DFT results

Formula & Symmetry & Functional & Bulk elastic modulus [GPa] \\
\hline
barium strontium manganese oxide BaSr$_{3}$Mn$_{4}$O$_{12}$ & R$\bar{3}$m & r2SCAN & 188 \\
Na$_{4}$PoO$_{5}$ & P$\bar{1}$ & r2SCAN & 61 \\
Ac$_{2}$MgIn intermetallic & Fm$\bar{3}$m & PBEsol & 40 \\
hafnium vanadium oxide HfVO$_{3}$ & Pnma & r2SCAN+U & 147 \\
magnesium mercury gold oxide MgHgAu$_{4}$O$_{8}$ & P2/c & r2SCAN & 102 \\
Sc$_{9}$CO$_{8}$ & I4/mmm & PBEsol & 189 \\
BP3O6N2 & P1 & r2SCAN & 61 \\
titanium rhenium carbide Ti$_{2}$ReC$_{3}$ & P6$_{3}$/mmc & r2SCAN & 306 \\
Au$_{4}$Be$_{3}$ intermetallic & I4/mmm & r2SCAN & 155 \\
CsPdTe & Pnma & r2SCAN & 20 \\
Ca2NiN2 & I4/mmm & r2SCAN & 93 \\
Ag$_{2}$SiO$_{3}$ (silver metasilicate) & Cmc2$_{1}$ & r2SCAN & 84 \\
silver zinc indium sulfide AgZn$_{2}$InS$_{4}$ & I$\bar{4}$2m & r2SCAN & 69 \\
LaRu3IrSb12 & R-3 & r2SCAN & 106 \\
palladium selenide Pd$_{3}$Se$_{4}$ & C2/m & LDA & 104 \\
BaPbW2O8 & I-4 & r2SCAN+rVV10 & 73 \\